Calculated properties

Compound, Symmetry, Case, Functional, Remark, Result, experiment
Ge6 Ta1 W2, No. 21, -, HSE06, -, calculated band-gap energy 0.0 eV, -
CdI2-type VI2, No. 164, "ε_[1-100] = -3%, uniaxial", r2SCAN+rVV10, -, magnetization M 1.0 Bohr magnetons per atom, -
Ga2 In3 Sb5, No. 160, -, PET-OMat-S (machine-learned potential), -, E_f -0.1 eV/atom, -
TaNbCo3Ni, R3m, -, r2SCAN, -, frequency of the lowest Γ-point optical mode (negative values denote imaginary frequencies) -78.43 cm-1, -
NaLiAg2Sr2S4, Cm, -, LDA, doubtful: it includes the strain energy of another functional's geometry, "energy of mixing ΔE_mix (reference states: NaLi3Sr2S4 and NaAg3Sr2S4, both in space group Cm) -13.52 meV atom⁻¹", -
Ga1 Li1 Nb1 Rh1, No. 216, -, PET-MAD-S 1.6+D3(BJ) (machine-learned potential), -, B_0 160 GPa, -
Y2RuSi2, P4/mbm, -, AM05, -, mean atomic volume 19 Å3/atom, -
I1 Rb1, No. 194, -, HSE06, -, calculated band-gap energy 4.9 eV, "I1 Rb1 (rocksalt, Fm-3m): band gap 6.1 eV"
PdNi2Al, P4/mmm, at 5 GPa, HSE06, -, calculated band-gap energy 0.0 eV, -
Ni2 Si2 Ti1, No. 139, -, HISS, without LO-TO splitting, highest optical phonon frequency at Γ 574 cm-1, -
Ag2 In1, No. 63, (001) plane strained biaxially by +0.75%, SevenNet-0 (machine-learned potential), -, mean atomic volume 20 Å3/atom, -
S4 Se6 Sn3 Zr2, No. 156, -, HSE06+D3(BJ), -, calculated minimum direct energy gap 1.455 eV; m_h* (harmonic average over directions) 0.294 m_0, -
Cd4 Hg1 Se2 Te3, No. 160, -, Stillinger-Weber (force field), -, mean atomic volume 31 Å3/atom, -
Ag1 Cs1 O2, No. 15, -, HSE06, -, Cs–neighbour distance averaged over the 6 closest atoms 3.147 Å, -
B2 Ni1 Y1, No. 38, 2 GPa, r2SCAN, -, density of states within about 0.2 eV of the Fermi energy 0.573 states/eV per atom; ⟨v_F⟩ 2.834 10⁵ m/s, -
Hf1 O8 Pb1 Zr2, No. 121, 2.5 GPa, r2SCAN+rVV10, -, mean atomic volume 11 Å3/atom, -
Al1 Hf1 Nb1, No. 74, -, r2SCAN, doubtful: two programs disagree under PBEsol, b lattice parameter 5.421 Å, -
Zr2N2O, I4/mmm, -0.8% biaxial strain in the (001) plane, PBEsol, -, mean atomic volume 17 Å3/atom, -
Ba2 Ge1 Mn4 Pb3, No. 38, -, HSE06, not the ground state, mean atomic volume 28 Å3/atom, -
Li2BaSrSb2, P-3m1, -, HSE06, -, calculated minimum direct energy gap 1.562 eV, -
LaNi3Cu2, P6/mmm, -2.4% biaxial strain in the (0001) plane, PET-OMat-S (machine-learned potential), -, frequency of the lowest Γ-point optical mode (negative values denote imaginary frequencies) 46.33 cm-1, -
InGaZnO4, R3m, +2% uniaxial strain along [0001], PBEsol, -, frequency of the lowest Γ-point optical mode (negative values denote imaginary frequencies) 85.99 cm-1; lattice thermal conductivity (κ_xx + κ_yy + κ_zz)/3 at 300 K 20.77 W m⁻¹ K⁻¹; lattice thermal conductivity perpendicular to the c axis at 300 K 23.30 W m⁻¹ K⁻¹; κ_L along the c axis at 300 K 15.71 W m⁻¹ K⁻¹; average lattice thermal conductivity of the isotopically pure crystal at 300 K 21.18 W m⁻¹ K⁻¹, -
Al1 Na1 S2, No. 164, -, PET-OMat-S (machine-learned potential), -, mean atomic volume 18 Å3/atom, -
Ir1 Mg6 Pd2, No. 164, -, PET-OMAD-S (machine-learned potential), -, elastic modulus C44 18.62 GPa; Poisson's ratio ν_H in the Hill approximation 0.333; v_L (polycrystal) 4.215 km/s; transverse wave speed c_T in a polycrystalline solid 2.109 km/s; Debye temperature from elastic constants 273.7 K, -
Cd1 Ge1 In2 O6, No. 148, -, PET-MAD-S 1.6 (machine-learned potential), -, G_Hill 73.69 GPa; VRH-averaged elastic modulus E 190.6 GPa; elastic modulus C11 299.1 GPa; elastic modulus C12 136.6 GPa; elastic modulus C13 71.95 GPa; elastic modulus C33 243.8 GPa, -
Cu1 In1 Sr1 Zn2, No. 44, -, MACE-MPA-0 (machine-learned potential), without LO-TO splitting, highest optical phonon frequency at Γ 162 cm-1, -
Cu1 S2 Sc1, No. 113, -, r2SCAN+D3(BJ), doubtful, average electronic part of the relative permittivity 9.756; long-wavelength refractive index n_∞ averaged over polarisation directions 3.123, -
Al3 Mn1 Rh2, No. 123, (001) plane strained biaxially by +1.5%, HSE06, without LO-TO splitting, highest optical phonon frequency at Γ 385 cm-1, -
NiRh4Al5, P4/m, -, LDA, -, calculated band-gap energy 0.0 eV, -
Cd3 Hg1 S1 Se3, No. 6, -, Stillinger-Weber (force field), -, B_0 56 GPa, -
Cu5 In1, No. 187, -, PBEsol, -, ρ_0λ along c 9.799 10⁻¹⁶ Ω m², -
eta-AuSn4, No. 68, "ε_[001] = +1.6%, uniaxial", PBEsol, -, frequency of the lowest Γ-point optical mode (negative values denote imaginary frequencies) 29.92 cm-1, -